Calculated properties

an NMR calculation (GIPAW in r²SCAN-L, calibrated on measured shifts) predicts that tetragonal BeLiP (P4/nmm) (element: P) has a shift of ³¹P of -449 ppm.